First-principles data

vdW-DF2 run on Mo2SeTe3 (Pm, #6), +1.5% uniaxial strain along [100] finished: density of states within about 0.2 eV of the Fermi level = 0.336 states/eV per atom, energy relative to the unstrained cell = 1.872 meV/atom, uniaxial stress, positive in tension = 1.341 GPa